compound & system & theory & remark & shear DW width (FK model) [nm] \\
\hline
180°-twisted (antiparallel) GeI$_2$ bilayer whose stacking slides from AbC AcB to AbC BaC & sites lettered from the bottom, anions in capitals & optB86b-vdW & the same calculation in r2SCAN+rVV10 missed its lab check; sensitive to the choice of valence shells & 2.88 \\